Computed values

| crystal | symmetry | theory | result |
|---|---|---|---|
| Mn$_{4}$RhPd$_{3}$ | Pmmm | r2SCAN | Mn 3d PDOS per atom integrated over occupied states 5.4; occupied Mn 3d band center relative to the Fermi level -3.20 eV; Rh 4d PDOS per atom integrated over occupied states 8.5; occupied Rh 4d band center relative to the Fermi level -2.21 eV; Pd 4d PDOS per atom integrated over occupied states 9.4; occupied Pd 4d band center relative to the Fermi level -3.23 eV |
| GeP | R-3m | r²SCAN+rVV10 | Ge 4s PDOS per atom integrated over occupied states 1.3; occupied Ge 4s band center relative to the Fermi level -10.35 eV; Ge 4p PDOS per atom integrated over occupied states 2.5; P 3p PDOS per atom integrated over occupied states 3.5; occupied P 3p band center relative to the Fermi level -4.00 eV |
| MnCuAu2 | Fm-3m | r2SCAN | Mn 3d PDOS per atom integrated over occupied states 5.5; occupied Mn 3d band center relative to the Fermi level -3.49 eV; Cu 3d PDOS per atom integrated over occupied states 9.8; occupied Cu 3d band center relative to the Fermi level -2.54 eV; Au 5d PDOS per atom integrated over occupied states 9.7; occupied Au 5d band center relative to the Fermi level -5.00 eV |
| ordered Ta$_{0.5}$Nb$_{0.5}$Mo | P4/mmm | r2SCAN | Ta 5d PDOS per atom integrated over occupied states 3.9; occupied Ta 5d band center relative to the Fermi level -2.11 eV; Nb 4d PDOS per atom integrated over occupied states 4.2; occupied Nb 4d band center relative to the Fermi level -2.05 eV; Mo 4d PDOS per atom integrated over occupied states 5.3; occupied Mo 4d band center relative to the Fermi level -1.99 eV |
| SrGdAgTe$_{3}$ | Cmcm | r²SCAN+rVV10 | Ag 4d PDOS per atom integrated over occupied states 9.9; band center ε_4d − E$_{VBM}$ of occupied Ag states -4.41 eV; Gd 5d PDOS per atom integrated over occupied states 1.9; Gd 4f PDOS per atom integrated over occupied states 7.1; band center ε_4f − E$_{VBM}$ of occupied Gd states -5.50 eV; Te 5s PDOS per atom integrated over occupied states 1.8 |
| La$_{6}$N$_{5}$S | C2/m | r2SCAN | La 5d PDOS per atom integrated over occupied states 1.5; occupied La 5d band center relative to the Fermi level -2.59 eV; La 4f PDOS per atom integrated over occupied states 0.2; occupied La 4f band center relative to the Fermi level -2.24 eV; N 2p PDOS per atom integrated over occupied states 4.0; occupied N 2p band center relative to the Fermi level -2.33 eV |
| La3RhC4 | C2/m | r2SCAN | C 2p PDOS per atom integrated over occupied states 3.0; occupied C 2p band center relative to the Fermi level -4.90 eV |
| C$_{12}$H$_{8}$FN$_{3}$ | P-1 | r²SCAN+rVV10 | F 2p PDOS per atom integrated over occupied states 5.3; band center ε_2p − E$_{VBM}$ of occupied F states -6.34 eV |
| CsKHgO$_{2}$ | I4mm | r2SCAN | O 2p PDOS per atom integrated over occupied states 5.2; band center ε_2p − E$_{VBM}$ of occupied O states -1.36 eV |
| Sc$_{3}$Zr$_{3}$PdTe$_{2}$ | P-62m | r2SCAN | Sc 3d PDOS per atom integrated over occupied states 1.9; occupied Sc 3d band center relative to the Fermi level -1.56 eV; Zr 4d PDOS per atom integrated over occupied states 3.3; occupied Zr 4d band center relative to the Fermi level -1.78 eV; Pd 4d PDOS per atom integrated over occupied states 9.2; occupied Pd 4d band center relative to the Fermi level -3.89 eV |
| YNi3Si2 | C2/m | r2SCAN | Y 4d PDOS per atom integrated over occupied states 2.3; occupied Y 4d band center relative to the Fermi level -2.93 eV; Ni 3d PDOS per atom integrated over occupied states 8.9; occupied Ni 3d band center relative to the Fermi level -2.32 eV; Si 3p PDOS per atom integrated over occupied states 3.1; occupied Si 3p band center relative to the Fermi level -3.77 eV |
| barium tetratitanate | Pmmn | r2SCAN | Ba 5p PDOS per atom integrated over occupied states 5.9; band center ε_5p − E$_{VBM}$ of occupied Ba states -10.80 eV; Ti 3d PDOS per atom integrated over occupied states 2.0; band center ε_3d − E$_{VBM}$ of occupied Ti states -3.00 eV; O 2p PDOS per atom integrated over occupied states 4.9; band center ε_2p − E$_{VBM}$ of occupied O states -2.14 eV |
| Cr$_{4}$SiSe$_{8}$ | F-43m | r2SCAN | Cr 3d PDOS per atom integrated over occupied states 4.8; band center ε_3d − E$_{VBM}$ of occupied Cr states -1.92 eV; Si 3p PDOS per atom integrated over occupied states 2.2; Se 4p PDOS per atom integrated over occupied states 4.5; band center ε_4p − E$_{VBM}$ of occupied Se states -2.79 eV |
| praseodymium rhodium germanide PrRh6Ge4 | P-6m2 | r2SCAN | Pr 5d PDOS per atom integrated over occupied states 2.2; occupied Pr 5d band center relative to the Fermi level -2.88 eV; Rh 4d PDOS per atom integrated over occupied states 8.4; occupied Rh 4d band center relative to the Fermi level -2.64 eV; Ge 4s PDOS per atom integrated over occupied states 1.3; occupied Ge 4s band center relative to the Fermi level -9.42 eV |
| Lu$_{2}$GaSbO$_{7}$ | Imma | r2SCAN | Ga 4p PDOS per atom integrated over occupied states 0.7; band center ε_4p − E$_{VBM}$ of occupied Ga states -3.62 eV; Sb 5s PDOS per atom integrated over occupied states 0.7; band center ε_5s − E$_{VBM}$ of occupied Sb states -8.41 eV; Sb 5p PDOS per atom integrated over occupied states 1.1; band center ε_5p − E$_{VBM}$ of occupied Sb states -5.24 eV |
| C$_{30}$H$_{2}$F$_{20}$O$_{4}$Pt | P-1 | r²SCAN+rVV10 | Pt 5d PDOS per atom integrated over occupied states 8.3; band center ε_5d − E$_{VBM}$ of occupied Pt states -2.08 eV; H 1s PDOS per atom integrated over occupied states 0.7; band center ε_1s − E$_{VBM}$ of occupied H states -6.71 eV; C 2p PDOS per atom integrated over occupied states 2.2; band center ε_2p − E$_{VBM}$ of occupied C states -6.44 eV |
| Mg$_{4}$MnNb$_{3}$N$_{8}$ | R-3m | r2SCAN | Mn 3d PDOS per atom integrated over occupied states 5.2; occupied Mn 3d band center relative to the Fermi level -3.57 eV; Nb 4d PDOS per atom integrated over occupied states 3.1; occupied Nb 4d band center relative to the Fermi level -4.95 eV; N 2p PDOS per atom integrated over occupied states 4.5; occupied N 2p band center relative to the Fermi level -4.44 eV |
| La$_{2}$Ir$_{3}$CuSi$_{4}$ | P-4m2 | r2SCAN | Cu 3d PDOS per atom integrated over occupied states 9.7; occupied Cu 3d band center relative to the Fermi level -3.54 eV; Si 3p PDOS per atom integrated over occupied states 2.8; occupied Si 3p band center relative to the Fermi level -3.73 eV |
| C$_{5}$H$_{13}$KN$_{2}$O$_{9}$P$_{2}$ | P-1 | r²SCAN+rVV10 | O 2p PDOS per atom integrated over occupied states 5.0; band center ε_2p − E$_{VBM}$ of occupied O states -3.11 eV; N 2p PDOS per atom integrated over occupied states 3.4; band center ε_2p − E$_{VBM}$ of occupied N states -6.22 eV; H 1s PDOS per atom integrated over occupied states 0.5; band center ε_1s − E$_{VBM}$ of occupied H states -6.78 eV |
| CeNiSi | I4$_{1}$md | r2SCAN | Ce 5d PDOS per atom integrated over occupied states 2.4; occupied Ce 5d band center relative to the Fermi level -2.42 eV; Ce 4f PDOS per atom integrated over occupied states 1.0; occupied Ce 4f band center relative to the Fermi level -0.61 eV; Ni 3d PDOS per atom integrated over occupied states 8.8; occupied Ni 3d band center relative to the Fermi level -2.10 eV |
| SrLaPtAu | Amm2 | r2SCAN | Au 5d PDOS per atom integrated over occupied states 9.7; occupied Au 5d band center relative to the Fermi level -4.98 eV |
| Ca$_{3}$Th$_{2}$HfP$_{6}$ | C2/m | r2SCAN | Th 6d PDOS per atom integrated over occupied states 2.5; Th 5f PDOS per atom integrated over occupied states 0.6; band center ε_5f − E$_{VBM}$ of occupied Th states -1.22 eV; Hf 5d PDOS per atom integrated over occupied states 2.6; P 3p PDOS per atom integrated over occupied states 4.2; band center ε_3p − E$_{VBM}$ of occupied P states -1.81 eV |
| La$_{2}$Pd$_{3}$PtSb$_{4}$ | P-4m2 | r2SCAN | Pt 5d PDOS per atom integrated over occupied states 9.1; occupied Pt 5d band center relative to the Fermi level -3.47 eV; Sb 5s PDOS per atom integrated over occupied states 1.6; occupied Sb 5s band center relative to the Fermi level -9.96 eV; Sb 5p PDOS per atom integrated over occupied states 3.4; occupied Sb 5p band center relative to the Fermi level -3.73 eV |
| MgPd$_{12}$Al$_{3}$ | P4/mmm | r2SCAN | Pd 4d PDOS per atom integrated over occupied states 9.3; occupied Pd 4d band center relative to the Fermi level -2.76 eV; Al 3p PDOS per atom integrated over occupied states 1.9; occupied Al 3p band center relative to the Fermi level -3.89 eV |